With PBEsol on HSE06 geometries, we obtain for an Y atom occupying a Zr lattice site neighboring a Nb atom occupying a Zr lattice site (Y_Zr–Nb_Zr) in baddeleyite (zirconia) (charge -1, spin 1/2, about C1 symmetry, nucleus: Zr with 7 O at 2.05 to 2.28 Å, 3.42 Å from the atom with the most spin) a spin density integrated over the atom's Voronoi cell of 0.014 electrons.
With PBEsol on HSE06 geometries, we obtain for N on O's site next to Ta on Hf's site in HfZrO4 (space group Pc) (polar orthorhombic phase, Hf and Zr in alternate (001) planes, charge -1, spin 1/2, on the O site with 2 Hf and 2 Zr at a mean 2.19 Å, about C1 symmetry, nucleus: Zr with 6 O at 2.07 to 2.28 Å and 1 N at 2.09 Å, 3.42 Å from the atom with the most spin) a spin density integrated over the atom's Voronoi cell of 0.012 electrons.
With DD-PBE0 on HSE06 geometries, we obtain for Mg on Hf's site next to Si on Hf's site in HfO2 (space group Pca21) (charge -3, spin 1/2, about C1 symmetry, nucleus: Hf with 7 O at 2.08 to 2.21 Å, 3.3 Å from the atom with the most spin) (remark: the electron may be partly the host's own) a spin density integrated over the atom's Voronoi cell of 0.005 electrons.
Calculations on Ag on Si's site in 3C-SiC (space group F-43m) (3C polytype, charge -1, spin 1, about C3v symmetry, nucleus: Si with 4 C at 1.82 to 1.89 Å, 1.82 Å from the atom with the most spin, mean of 3 alike) with DD-PBE0 on HSE06 geometries yield a spin density integrated over the atom's Voronoi cell of 0.002 electrons.
Calculations on a Si atom occupying an Y lattice site neighboring an Al atom occupying an Y lattice site (Si_Y–Al_Y) in cubic yttrium oxide (charge 0, spin 1/2, on the Y site with 6 O at a mean 2.28 Å and the Y site with 6 O at a mean 2.28 Å, about C1 symmetry, nucleus: Al with 5 O at 1.84 to 2.08 Å, part of the defect, 5.55 Å from the atom with the most spin) with DD-PBE0 on HSE06 geometries (remark: this charge is never the stable one) yield a spin density integrated over the atom's Voronoi cell of 0.000 electrons.
With r²SCAN on HSE06 geometries, we obtain for a missing O atom neighboring a Ti atom occupying a Hf lattice site (v_O–Ti_Hf) in hafnium silicate (HfSiO4) (space group I41/amd) (charge +1, spin 1/2, about Cs symmetry, nucleus: Si with 4 O at 1.62 to 1.63 Å, 3.46 Å from the atom with the most spin) a spin density integrated over the atom's Voronoi cell of 0.002 electrons.
Calculations on Li at an interstitial site neighboring a Cu atom occupying a Zn lattice site (Li_i–Cu_Zn) in zinc oxide (ZnO) (charge +1, spin 1/2, about C1 symmetry, nucleus: Cu with 4 O at 1.87 to 2.29 Å and 1 Li at 2.41 Å, part of the defect and with the most spin) with r²SCAN on HSE06 geometries yield a spin density integrated over the atom's Voronoi cell of 0.649 electrons.
Calculations on Ca on Ga's site next to Si on Ga's site in wurtzite GaN (space group P63mc) (charge +1, spin 1/2, about C1 symmetry, nucleus: Si with 4 N at 1.73 to 1.80 Å, part of the defect, 5.36 Å from the atom with the most spin) with r²SCAN on HSE06 geometries yield a spin density integrated over the atom's Voronoi cell of 0.000 electrons.
Calculations on a missing As atom neighboring a Mg atom occupying a Ga lattice site (v_As–Mg_Ga) in gallium arsenide (GaAs) (charge +1, spin 1/2, about C3v symmetry, nucleus: Ga with 4 As at 2.45 to 2.46 Å, 7.8 Å from the atom with the most spin, mean of 6 alike) with HSE06 (remark: this charge is never the stable one; not fully relaxed) yield a spin density integrated over the atom's Voronoi cell of 0.002 electrons, a s-projected spin magnetization within the atom's PAW sphere of 0.001 electrons and a net p-electron spin within the atom's projector augmented-wave sphere of 0.001 electrons.
With HSE06, we obtain for a Se atom occupying a N lattice site (Se_N) in β-silicon nitride (charge +2, spin 1/2, on the N site with 3 Si at a mean 1.73 Å, about C3h symmetry, nucleus: Se with 3 Si at 2.25 Å, part of the defect and with the most spin) a spin density integrated over the atom's Voronoi cell of 0.531 electrons, a s-projected spin magnetization within the atom's PAW sphere of 0.012 electrons, a net p-electron spin within the atom's projector augmented-wave sphere of 0.396 electrons and a d-projected spin magnetization within the atom's PAW sphere of -0.002 electrons.
With HSE06, we obtain for the O self-interstitial neighboring an Y atom occupying an Al lattice site (O_i–Y_Al) in corundum (alumina) (charge -1, spin 1/2, about C1 symmetry, nucleus: Y with 7 O at 2.09 to 2.30 Å, part of the defect, 3.87 Å from the atom with the most spin) (remark: this charge is never the stable one) a spin density integrated over the atom's Voronoi cell of 0.012 electrons, a s-projected spin magnetization within the atom's PAW sphere of 0.002 electrons, a net p-electron spin within the atom's projector augmented-wave sphere of 0.010 electrons, a d-projected spin magnetization within the atom's PAW sphere of 0.015 electrons and a f-orbital spin population in the atom's PAW sphere of 0.004 electrons.
With DD-PBE0 on HSE06 geometries, we obtain for Te on Si's site next to interstitial O in diamond cubic Si (space group Fd-3m) (charge +1, spin 1/2, about Cs symmetry, nucleus: Si with 3 Si at 2.32 to 2.35 Å and 1 Te at 2.68 Å, with the most spin, mean of 2 alike) (remark: probably depends on the cell's size) a spin density integrated over the atom's Voronoi cell of 0.112 electrons.